Relaxed structures from a DFT study of CH3O adsorbed on Ru(10-15) precovered with 2.2 tmm per nm²

They can include metastable forms and reference structures, such as a clean host or a free molecule. Learned potentials proposed many of the starting structures, and made any amorphous part.

A slab (C13H21ORu80), relaxed in rev-vdW-DF2 with the first 40 atoms held:
115
Lattice="12.5651 0 0 -1.1695 10.7792 0 0 0 22.5" pbc="T T F"
Ru 6.883 0.747 6
Ru 6.591 3.442 6
Ru 6.299 6.136 6
Ru 6.006 8.831 6
Ru 0.308 0.034 6.134
Ru 0.016 2.728 6.134
Ru -0.276 5.423 6.134
Ru -0.569 8.118 6.134
Ru 4.544 1.856 6.804
Ru 4.252 4.551 6.804
Ru 3.96 7.246 6.804
Ru 3.667 9.941 6.804
Ru 10.535 1.143 6.937
Ru 10.242 3.838 6.937
Ru 9.95 6.533 6.937
Ru 9.657 9.227 6.937
Ru 2.498 0.271 7.607
Ru 2.205 2.966 7.607
Ru 1.913 5.661 7.607
Ru 1.621 8.355 7.607
Ru 8.196 2.252 7.741
Ru 7.903 4.947 7.741
Ru 7.611 7.642 7.741
Ru 7.318 10.337 7.741
Ru 0.159 1.381 8.411
Ru -0.134 4.075 8.411
Ru -0.426 6.77 8.411
Ru -0.718 9.465 8.411
Ru 6.149 0.667 8.544
Ru 5.857 3.362 8.544
Ru 5.564 6.057 8.544
Ru 5.272 8.752 8.544
Ru 10.385 2.49 9.214
Ru 10.092 5.185 9.214
Ru 9.8 7.88 9.214
Ru 9.508 10.574 9.214
Ru 3.81 1.777 9.348
Ru 3.518 4.471 9.348
Ru 3.225 7.166 9.348
Ru 2.933 9.861 9.348
Ru 8.339 0.906 10.007
Ru 8.055 3.603 10.012
Ru 7.761 6.291 10.011
Ru 7.468 8.991 10.015
Ru 1.764 0.194 10.12
Ru 1.469 2.883 10.11
Ru 1.188 5.586 10.127
Ru 0.885 8.274 10.113
Ru 6.019 2.017 10.782
Ru 5.713 4.701 10.793
Ru 5.413 7.412 10.786
Ru 5.123 10.108 10.783
Ru 11.972 1.308 10.944
Ru 11.685 3.987 10.933
Ru 11.387 6.698 10.937
Ru 11.102 9.377 10.939
Ru 3.919 0.433 11.616
Ru 3.631 3.141 11.64
Ru 3.351 5.827 11.622
Ru 3.049 8.504 11.634
Ru 9.619 2.409 11.721
Ru 9.347 5.101 11.72
Ru 9.025 7.794 11.723
Ru 8.77 10.497 11.698
Ru 1.593 1.49 12.322
Ru 1.308 4.278 12.31
Ru 1.01 6.894 12.323
Ru 0.722 9.665 12.313
Ru 7.003 6.204 12.45
Ru 7.586 0.794 12.526
Ru 7.255 3.538 12.475
Ru 6.683 8.875 12.453
Ru 11.648 5.345 13.119
Ru 11.056 10.732 13.115
Ru 5.263 2.028 13.232
Ru 11.897 2.668 13.157
Ru 11.3 8.055 13.162
Ru 5.001 4.569 13.28
Ru 4.695 7.37 13.268
Ru 4.418 9.984 13.317
C 7.872 0.535 14.685
H 8.809 8.409 14.656
O 4.607 5.942 14.763
C 9.812 8.004 14.815
C 10.584 2.751 14.941
H 9.613 3.247 14.86
H 7.565 10.667 14.891
C 5.399 0.785 15.037
H 2.525 5.79 14.983
H 8.038 1.554 15.059
C 0.43 2.911 15.071
H 1.334 3.527 15.117
C 5.421 10.734 15.116
H 5.596 1.891 15.232
C 11.728 3.568 15.208
C 11.628 5.021 15.225
H 9.832 6.976 15.173
C -0.385 8.375 15.173
C 10.853 8.917 15.176
C 10.618 10.356 15.157
H 10.557 1.729 15.31
H 0.453 9.07 15.29
C 5.208 9.338 15.331
H 6.081 8.686 15.426
H 9.573 10.62 15.369
H 0.557 1.903 15.462
H 4.498 0.453 15.566
H 10.68 5.383 15.643
C 3.445 5.84 15.595
H -0.216 7.382 15.582
H -0.068 5.508 15.688
H 12.486 0.149 15.782
H 4.342 9.034 15.927
H 3.528 4.932 16.215
H 3.399 6.723 16.253

A slab (C13H21ORu80), relaxed in rev-vdW-DF2 with the first 40 atoms held:
115
Lattice="12.5651 0 0 -1.1695 10.7792 0 0 0 22.5" pbc="T T F"
Ru 6.883 0.747 6
Ru 6.591 3.442 6
Ru 6.299 6.136 6
Ru 6.006 8.831 6
Ru 0.308 0.034 6.134
Ru 0.016 2.728 6.134
Ru -0.276 5.423 6.134
Ru -0.569 8.118 6.134
Ru 4.544 1.856 6.804
Ru 4.252 4.551 6.804
Ru 3.96 7.246 6.804
Ru 3.667 9.941 6.804
Ru 10.535 1.143 6.937
Ru 10.242 3.838 6.937
Ru 9.95 6.533 6.937
Ru 9.657 9.227 6.937
Ru 2.498 0.271 7.607
Ru 2.205 2.966 7.607
Ru 1.913 5.661 7.607
Ru 1.621 8.355 7.607
Ru 8.196 2.252 7.741
Ru 7.903 4.947 7.741
Ru 7.611 7.642 7.741
Ru 7.318 10.337 7.741
Ru 0.159 1.381 8.411
Ru -0.134 4.075 8.411
Ru -0.426 6.77 8.411
Ru -0.718 9.465 8.411
Ru 6.149 0.667 8.544
Ru 5.857 3.362 8.544
Ru 5.564 6.057 8.544
Ru 5.272 8.752 8.544
Ru 10.385 2.49 9.214
Ru 10.092 5.185 9.214
Ru 9.8 7.88 9.214
Ru 9.508 10.574 9.214
Ru 3.81 1.777 9.348
Ru 3.518 4.471 9.348
Ru 3.225 7.166 9.348
Ru 2.933 9.861 9.348
Ru 8.345 0.905 10.015
Ru 8.052 3.597 10.011
Ru 7.759 6.295 10.01
Ru 7.464 8.995 10.013
Ru 1.765 0.19 10.133
Ru 1.474 2.885 10.118
Ru 1.188 5.578 10.125
Ru 0.884 8.279 10.124
Ru 6.005 2.01 10.768
Ru 5.708 4.706 10.79
Ru 5.416 7.411 10.789
Ru 5.125 10.102 10.767
Ru 11.97 1.294 10.895
Ru 11.679 4.007 10.918
Ru 11.097 9.365 10.926
Ru 11.383 6.701 10.958
Ru 3.925 0.431 11.623
Ru 3.647 3.119 11.645
Ru 3.345 5.81 11.619
Ru 9.635 2.412 11.731
Ru 9.33 5.096 11.722
Ru 9.023 7.803 11.726
Ru 3.048 8.511 11.65
Ru 8.766 10.498 11.725
Ru 1.28 4.264 12.312
Ru 1.01 6.892 12.32
Ru 0.71 9.614 12.325
Ru 1.56 1.52 12.389
Ru 7.588 0.815 12.517
Ru 7.245 3.553 12.467
Ru 7.008 6.211 12.451
Ru 6.658 8.867 12.468
Ru 11.806 2.668 13.096
Ru 11.619 5.335 13.103
Ru 10.93 10.73 13.106
Ru 5.281 1.973 13.249
Ru 11.309 8.027 13.178
Ru 4.381 9.987 13.247
Ru 5.007 4.589 13.266
Ru 4.708 7.364 13.271
C 1.984 1.519 14.54
C 8.125 0.847 14.63
H 8.847 7.448 14.656
H 2.547 0.608 14.779
H 8.61 1.807 14.845
H 2.539 2.437 14.772
O 4.676 5.95 14.786
C 9.839 7.872 14.834
H 7.603 10.766 14.841
C 0.59 1.51 14.958
C 10.781 5.526 15.043
C 6.747 0.72 15.069
C -0.122 2.751 15.132
H 9.747 5.157 15.084
H 2.627 5.615 15.087
C 10.919 6.978 15.13
C 12.479 0.25 15.182
C -0.35 7.596 15.178
C 5.948 1.912 15.275
H 0.503 3.627 15.335
H 0.525 6.948 15.278
H 9.837 8.866 15.285
C 5.009 10.181 15.277
H 6.507 2.815 15.55
H 5.724 9.398 15.556
H -0.609 10.239 15.566
H 11.519 0.323 15.715
H 11.531 2.704 15.741
H 11.448 4.976 15.717
C 3.55 5.813 15.661
H -0.238 8.567 15.659
H 5.032 1.771 15.868
H 4.084 10.155 15.872
H 3.429 6.744 16.238
H 3.74 4.978 16.354

A slab (C13H21ORu80), relaxed in rev-vdW-DF2 with the first 40 atoms held:
115
Lattice="12.5651 0 0 -1.1695 10.7792 0 0 0 22.5" pbc="T T F"
Ru 6.883 0.747 6
Ru 6.591 3.442 6
Ru 6.299 6.136 6
Ru 6.006 8.831 6
Ru 0.308 0.034 6.134
Ru 0.016 2.728 6.134
Ru -0.276 5.423 6.134
Ru -0.569 8.118 6.134
Ru 4.544 1.856 6.804
Ru 4.252 4.551 6.804
Ru 3.96 7.246 6.804
Ru 3.667 9.941 6.804
Ru 10.535 1.143 6.937
Ru 10.242 3.838 6.937
Ru 9.95 6.533 6.937
Ru 9.657 9.227 6.937
Ru 2.498 0.271 7.607
Ru 2.205 2.966 7.607
Ru 1.913 5.661 7.607
Ru 1.621 8.355 7.607
Ru 8.196 2.252 7.741
Ru 7.903 4.947 7.741
Ru 7.611 7.642 7.741
Ru 7.318 10.337 7.741
Ru 0.159 1.381 8.411
Ru -0.134 4.075 8.411
Ru -0.426 6.77 8.411
Ru -0.718 9.465 8.411
Ru 6.149 0.667 8.544
Ru 5.857 3.362 8.544
Ru 5.564 6.057 8.544
Ru 5.272 8.752 8.544
Ru 10.385 2.49 9.214
Ru 10.092 5.185 9.214
Ru 9.8 7.88 9.214
Ru 9.508 10.574 9.214
Ru 3.81 1.777 9.348
Ru 3.518 4.471 9.348
Ru 3.225 7.166 9.348
Ru 2.933 9.861 9.348
Ru 8.345 0.907 10.004
Ru 8.057 3.597 10.01
Ru 7.76 6.296 10.008
Ru 7.466 8.992 10.012
Ru 1.766 0.184 10.114
Ru 1.474 2.888 10.125
Ru 1.179 5.576 10.121
Ru 0.891 8.279 10.123
Ru 6.014 2.016 10.785
Ru 5.711 4.702 10.788
Ru 5.413 7.41 10.789
Ru 5.123 10.105 10.784
Ru 11.976 1.323 10.923
Ru 11.389 6.679 10.943
Ru 11.1 9.369 10.916
Ru 11.679 3.993 10.961
Ru 3.929 0.43 11.611
Ru 3.638 3.139 11.636
Ru 3.347 5.825 11.624
Ru 3.048 8.516 11.637
Ru 9.619 2.405 11.734
Ru 9.321 5.104 11.717
Ru 9.043 7.809 11.714
Ru 8.771 10.494 11.707
Ru 1.597 1.516 12.338
Ru 1.313 4.257 12.319
Ru 1.005 6.941 12.316
Ru 0.694 9.605 12.318
Ru 6.996 6.217 12.446
Ru 7.597 0.796 12.524
Ru 7.258 3.527 12.465
Ru 6.69 8.869 12.451
Ru 11.357 8.064 13.109
Ru 10.967 10.704 13.094
Ru 5.272 2.029 13.236
Ru 11.945 2.632 13.157
Ru 11.562 5.372 13.173
Ru 5.013 4.565 13.276
Ru 4.693 7.37 13.266
Ru 4.436 9.988 13.324
H 1.953 1.714 14.547
H 8.921 5.861 14.458
C 7.914 0.58 14.68
C 1.008 2.295 14.662
C 9.9 5.422 14.679
O 4.641 5.937 14.764
H 7.624 10.735 14.884
C 5.435 0.787 15.045
H 8.054 1.61 15.037
H 9.854 4.397 15.041
H 2.588 5.594 14.993
C -0.148 1.534 15.114
H 1.199 3.285 15.086
C 10.928 6.315 15.125
C 10.734 7.759 15.107
C 5.473 10.758 15.111
C 12.448 0.089 15.185
H 5.614 1.897 15.234
C 11.208 2.302 15.194
C -0.325 5.739 15.243
H 9.693 8.087 15.222
C 5.284 9.358 15.318
H 10.273 1.764 15.362
H 0.503 6.424 15.438
H 6.17 8.72 15.392
H -0.318 10.433 15.458
H 4.55 0.441 15.592
C 3.487 5.794 15.601
H 11.266 3.271 15.69
H -0.217 4.761 15.715
H 11.43 8.315 15.746
H 10.433 10.416 15.719
H 4.434 9.034 15.925
H 3.34 6.725 16.174
H 3.658 4.961 16.302

A slab (C13H21ORu80), relaxed in rev-vdW-DF2 with the first 40 atoms held:
115
Lattice="12.5651 0 0 -1.1695 10.7792 0 0 0 22.5" pbc="T T F"
Ru 6.883 0.747 6
Ru 6.591 3.442 6
Ru 6.299 6.136 6
Ru 6.006 8.831 6
Ru 0.308 0.034 6.134
Ru 0.016 2.728 6.134
Ru -0.276 5.423 6.134
Ru -0.569 8.118 6.134
Ru 4.544 1.856 6.804
Ru 4.252 4.551 6.804
Ru 3.96 7.246 6.804
Ru 3.667 9.941 6.804
Ru 10.535 1.143 6.937
Ru 10.242 3.838 6.937
Ru 9.95 6.533 6.937
Ru 9.657 9.227 6.937
Ru 2.498 0.271 7.607
Ru 2.205 2.966 7.607
Ru 1.913 5.661 7.607
Ru 1.621 8.355 7.607
Ru 8.196 2.252 7.741
Ru 7.903 4.947 7.741
Ru 7.611 7.642 7.741
Ru 7.318 10.337 7.741
Ru 0.159 1.381 8.411
Ru -0.134 4.075 8.411
Ru -0.426 6.77 8.411
Ru -0.718 9.465 8.411
Ru 6.149 0.667 8.544
Ru 5.857 3.362 8.544
Ru 5.564 6.057 8.544
Ru 5.272 8.752 8.544
Ru 10.385 2.49 9.214
Ru 10.092 5.185 9.214
Ru 9.8 7.88 9.214
Ru 9.508 10.574 9.214
Ru 3.81 1.777 9.348
Ru 3.518 4.471 9.348
Ru 3.225 7.166 9.348
Ru 2.933 9.861 9.348
Ru 8.349 0.902 10.02
Ru 8.052 3.604 10.017
Ru 7.758 6.291 10.012
Ru 7.471 8.992 10.021
Ru 1.776 0.197 10.132
Ru 1.475 2.883 10.118
Ru 1.185 5.586 10.128
Ru 0.889 8.271 10.117
Ru 6.008 2.015 10.738
Ru 5.712 4.696 10.788
Ru 5.418 7.414 10.78
Ru 5.114 10.097 10.79
Ru 11.97 1.305 10.94
Ru 11.685 3.986 10.946
Ru 11.383 6.693 10.95
Ru 11.101 9.379 10.942
Ru 3.935 0.438 11.632
Ru 3.343 5.822 11.618
Ru 3.055 8.515 11.647
Ru 9.626 2.405 11.713
Ru 3.652 3.12 11.652
Ru 9.338 5.105 11.714
Ru 9.023 7.794 11.732
Ru 8.768 10.497 11.709
Ru 1.591 1.506 12.33
Ru 1.301 4.266 12.319
Ru 1.003 6.888 12.328
Ru 0.719 9.656 12.313
Ru 6.994 6.214 12.45
Ru 7.548 0.833 12.454
Ru 7.213 3.51 12.489
Ru 6.665 8.883 12.474
Ru 11.648 5.338 13.114
Ru 11.079 10.733 13.13
Ru 11.877 2.659 13.169
Ru 11.292 8.053 13.166
Ru 5.286 1.986 13.28
Ru 5.013 4.591 13.286
Ru 4.714 7.339 13.263
Ru 4.441 10.009 13.332
H 9.251 2.936 14.513
C 10.258 2.555 14.711
O 4.635 5.945 14.791
H 8.934 8.63 14.794
C 9.897 8.125 14.904
H 10.291 1.527 15.066
C 11.249 3.496 15.136
C 10.971 4.928 15.081
H 9.898 5.159 15.144
H 2.559 5.801 15.064
C -0.262 8.241 15.129
C 3.145 10.013 15.136
H 2.154 10.467 15.057
C 0.021 2.988 15.243
H 0.649 8.837 15.223
C 11.044 8.921 15.215
C 10.971 10.378 15.228
H 7.613 0.053 15.331
H 9.84 7.099 15.259
C 5.536 10.222 15.269
C 5.434 0.098 15.367
C 5.313 1.561 15.365
H 0.83 3.7 15.422
H -0.176 7.227 15.515
H 3.166 8.993 15.531
C 3.495 5.813 15.65
H 10.02 10.76 15.623
H 0.44 0.073 15.711
H 4.338 1.926 15.727
H 0.178 1.998 15.666
H 5.642 9.207 15.662
H 6.148 2.087 15.845
H 11.567 5.528 15.782
H 3.585 4.876 16.224
H 3.481 6.664 16.352

A slab (C12H18Ru80), relaxed in rev-vdW-DF2 with the first 40 atoms held:
110
Lattice="12.5651 0 0 -1.1695 10.7792 0 0 0 22.5" pbc="T T F"
Ru 6.883 0.747 6
Ru 6.591 3.442 6
Ru 6.299 6.136 6
Ru 6.006 8.831 6
Ru 0.308 0.034 6.134
Ru 0.016 2.728 6.134
Ru -0.276 5.423 6.134
Ru -0.569 8.118 6.134
Ru 4.544 1.856 6.804
Ru 4.252 4.551 6.804
Ru 3.96 7.246 6.804
Ru 3.667 9.941 6.804
Ru 10.535 1.143 6.937
Ru 10.242 3.838 6.937
Ru 9.95 6.533 6.937
Ru 9.657 9.227 6.937
Ru 2.498 0.271 7.607
Ru 2.205 2.966 7.607
Ru 1.913 5.661 7.607
Ru 1.621 8.355 7.607
Ru 8.196 2.252 7.741
Ru 7.903 4.947 7.741
Ru 7.611 7.642 7.741
Ru 7.318 10.337 7.741
Ru 0.159 1.381 8.411
Ru -0.134 4.075 8.411
Ru -0.426 6.77 8.411
Ru -0.718 9.465 8.411
Ru 6.149 0.667 8.544
Ru 5.857 3.362 8.544
Ru 5.564 6.057 8.544
Ru 5.272 8.752 8.544
Ru 10.385 2.49 9.214
Ru 10.092 5.185 9.214
Ru 9.8 7.88 9.214
Ru 9.508 10.574 9.214
Ru 3.81 1.777 9.348
Ru 3.518 4.471 9.348
Ru 3.225 7.166 9.348
Ru 2.933 9.861 9.348
Ru 8.342 0.905 10.016
Ru 8.054 3.597 10.008
Ru 7.764 6.294 10.006
Ru 7.466 8.995 10.009
Ru 1.766 0.191 10.132
Ru 1.473 2.885 10.116
Ru 1.191 5.579 10.127
Ru 0.884 8.277 10.122
Ru 6 2.01 10.776
Ru 5.711 4.715 10.788
Ru 5.422 7.403 10.787
Ru 5.121 10.102 10.774
Ru 11.969 1.294 10.894
Ru 11.675 4.008 10.921
Ru 11.094 9.364 10.926
Ru 11.384 6.701 10.957
Ru 3.924 0.433 11.619
Ru 3.638 3.111 11.639
Ru 3.04 8.518 11.645
Ru 9.633 2.412 11.732
Ru 9.339 5.096 11.719
Ru 3.346 5.811 11.652
Ru 9.03 7.802 11.722
Ru 8.761 10.496 11.728
Ru 1.282 4.264 12.315
Ru 1.013 6.892 12.323
Ru 0.713 9.611 12.319
Ru 1.559 1.518 12.384
Ru 7.585 0.815 12.524
Ru 7.258 3.548 12.456
Ru 6.97 6.207 12.47
Ru 6.673 8.878 12.456
Ru 11.808 2.668 13.097
Ru 11.619 5.336 13.106
Ru 10.915 10.731 13.106
Ru 5.024 4.649 13.214
Ru 4.74 7.312 13.217
Ru 11.314 8.029 13.176
Ru 5.274 1.975 13.258
Ru 4.376 9.986 13.255
C 1.983 1.479 14.535
C 8.134 0.851 14.634
H 8.88 7.437 14.681
H 2.525 0.553 14.768
H 8.619 1.812 14.846
H 2.558 2.382 14.774
C 9.87 7.87 14.848
H 7.613 10.77 14.842
C 0.589 1.499 14.955
C 6.758 0.723 15.074
C -0.095 2.756 15.123
H 9.793 5.159 15.13
C 10.824 5.53 15.062
C 10.958 6.983 15.136
C 12.45 0.256 15.184
C -0.311 7.607 15.16
C 5.957 1.913 15.278
H 0.55 3.619 15.316
H 0.569 6.964 15.251
H 9.864 8.864 15.298
C 5.018 10.185 15.279
H 6.514 2.818 15.547
H -0.195 8.581 15.634
H 5.734 9.4 15.552
H -0.664 10.232 15.582
H 11.486 0.357 15.705
H 11.561 2.731 15.739
H 11.511 4.989 15.723
H 5.043 1.773 15.875
H 4.095 10.156 15.877
